Simulation summary

When the band of the Si-N stretch of NH2 bonded to Si (2 modes per cell) at the reacting site after the step N-H* + HfCp(NMe2)3 → N-Hf(C5H5)(NMe2)2* + HNMe2 on β-Si3N4(0001) (NH2: 6.0 nm⁻², NH: 6.0 nm⁻²) (1.5 nm² supercell) is calculated with DFT-PBEsol (remark: such values missed their lab check in r2SCAN+rVV10; the product may have lower forms), the intensity-weighted harmonic frequency ΣI_iω_i/ΣI_i is 838 1/cm.

We ran r²SCAN-D4/SMD//B3LYP-D4 on Si–O bond cleavage in Si(OH)3-OGe(OH)3 (a cluster model of SiGe oxide) by H3PO4 and H3O⁺ in aqueous solution (explicit solvation by 3 extra waters, 1 molar etchant in preassociated form, associative channel) (remark: this method missed its lab check; the change with temperature is unreliable) and found that its log10 of the per-bond transition state theory rate in s⁻¹ at 80 °C with 1 M preformed etchant complex is 2.7 and its log10 of the per-bond transition state theory rate in s⁻¹ at 160 °C with 1 M preformed etchant complex is 2.4.

When an additional O atom in a-Ru50Zr50 (averaged over supercells, half-occupancy condition for the most stable site with an ideal triplet O2 gas) is calculated with DFT (r2SCAN) (remark: not checked against measurements; a most stable site has a host atom moved to another place, and a lower one may have been missed; a learned potential made the glass), the log₁₀(P_gas/1 bar) at T = 25 °C is -160.8, the log₁₀(P_gas/1 bar) at T = 100 °C is -126.7 and the log₁₀(P_gas/1 bar) at T = 400 °C is -66.2.

When an O atom (bonded to 1 Ga and 3 Zn; 2.91 Å from the defect) at interstitial H (charge -1; as H on metal; nearest metals Zn at 1.6 Å, Zn at 1.7 Å, Zn at 2.9 Å, Zn at 3.1 Å and Zn at 3.2 Å) in amorphous InGaZnO_x (In/Ga/Zn molar ratio 1/3/6) is calculated with DFT (r2SCAN) (remark: not checked against measurements; a learned potential made the glass; usually not the lowest form at this charge; includes a lasting rearrangement of the glass; without the cell's charged background, about 0.2 eV higher per unit of positive charge; with the core hole its sign may differ), the O 1s binding energy shift in the initial-state approximation, relative to the O mean in the pristine film is 0.77 eV and the initial-state O 1s core-level binding energy shift relative to the same atom in the defect-free structure is 0.09 eV.

When an O atom (in OH; bonded to H, and to 4 Cu of the surface) of the adsorbed product of the step H2O → OH* + H* (H2O dissociates at a bond to H) on clean Cu(100) (coverage 0.99 × 10¹⁴ cm⁻²) is calculated with r²SCAN+rVV10 (remark: the product may have lower forms), the length of the O–H bond is 0.97 Å, the shortest O–Cu_surf bond distance is 2.13 Å, the O-Cu bond length to surface (max) is 2.14 Å and the height h above the top non-H atom of the adsorbate-free slab is 1.1 Å.

When the reaction Ga-O + HCl → Ga-Cl + H-O of one molecule with one Ga-O bond in Ga2O3 with an amorphous structure (single typical site: bond length 1.84 Å, Ga under attack with 4 O neighbors, departing O with 3 Ga neighbors and angles to the bond of 114° and 114°) is calculated with PBE0-D3(BJ) on r²SCAN+rVV10 geometries (remark: the same calculation in r2SCAN+rVV10 missed its lab check on reaction energies; a learned potential made the glass; other bonds change too; the search is unsure in glasses with a metal; the molecule falls apart with no barrier; the attacked bond doesn't fully break), the energy change on reaction, starting from the free gas and the gas-free glass (negative when favoured) is 0.83 eV.

We ran a collision-limit estimate on ωB97M-V//PBE0-D3(BJ) on the gas-phase reaction Cu(C5Me5) → Cu + C5Me5 (remark: not checked against measurements; unsure, as CCSD(T) disagrees) and found that its log₁₀ of the upper-bound high-pressure-limit rate coefficient in s⁻¹ at 200 °C is -3.9, its log₁₀ of the upper-bound high-pressure-limit rate coefficient in s⁻¹ at 300 °C is -0.4 and its log₁₀ of the upper-bound high-pressure-limit rate coefficient in s⁻¹ at 400 °C is 2.1.

When a Ga atom (bonded to 5 O; 2.80 Å from the defect) at interstitial H (charge -1; as a hydroxyl; nearest metals Ga at 2.4 Å, Ga at 2.5 Å, Ga at 2.7 Å, Ga at 2.8 Å and In at 3.2 Å) in amorphous indium-gallium oxide (1:2 In:Ga) is calculated with DFT (r2SCAN) (remark: such values missed their lab check; a learned potential made the glass; it may ionize in a larger cell; metals trap two of the electrons, and in HSE06 such forms are almost never as stable as charge +1), the NQCC C_Q for Ga-71 is -22.7 MHz and the quadrupolar asymmetry parameter η_Q is 0.84.

We ran rev-vdW-DF2 on F absorbed interstitially just under the (0001) surface of Ti (1.9 fluorine atoms per nm², in the most stable of the sites lying 2.15 to 4.3 Å under the surface) (remark: magnetic, but relaxed without spin) and found that its smallest of the three fluorine vibration frequencies in the rigid-lattice approximation is 309 1/cm, its F vibrational frequency (second highest of three modes, frozen lattice) is 314 1/cm and its F vibrational frequency (highest of three modes, frozen lattice) is 346 1/cm.

We ran hybrid DFT (HSE06) on the S_N–v_N complex in wurtzite gallium(III) nitride (charge +1, spin 1/2, about C1 symmetry, nucleus: Ga with 4 N at 1.94 to 1.95 Å, 3.16 Å from the atom with the most spin) (remark: the isotropic part lacks core polarization) and found that its isotropic hf interaction constant a of ⁶⁹Ga is 53.5 MHz and its anisotropic part (A∥ − a_iso)/2 of the ⁶⁹Ga hyperfine interaction is 4.02 MHz.

We ran DFT (r2SCAN) on a Zn atom (bonded to 5 O; 3.58 Å from the defect) at an O vacancy holding one H (charge -1; as H on metal; the missing O was bonded to 1 In, 1 Ga and 1 Zn; nearest metals Ga at 1.8 Å, Zn at 2.5 Å, In at 2.6 Å, Zn at 3.0 Å and In at 3.5 Å) in amorphous InGaZnO_x (In/Ga/Zn molar ratio 4/2/3) (remark: not checked against measurements; a learned potential made the glass; it may ionize in a larger cell; metals trap two of the electrons, and in HSE06 such forms are almost never as stable as charge +1; without the cell's charged background, about 0.2 eV higher per unit of positive charge; with the core hole its sign may differ) and found that its Zn 1s binding energy shift in the initial-state approximation, relative to the Zn mean in the pristine film is 0.06 eV and its initial-state Zn 1s core-level binding energy shift relative to the same atom in the defect-free structure is 0.06 eV.

When an N atom (bonded to N and O) of intact adsorbed N2O on bare (001) surface of monoclinic HfO2 (coverage 0.95 × 10¹⁴ cm⁻²) is calculated with HSE06 ΔSCF on r²SCAN+rVV10 geometries (remark: not checked against measurements; the surface is metastable, as it has a lower form; less sure, as electrons probably drifted into a level that the hole pulls down), the core-level N 1s binding-energy shift (relative to N bonded to N and O in gaseous N2O) is -5.51 eV.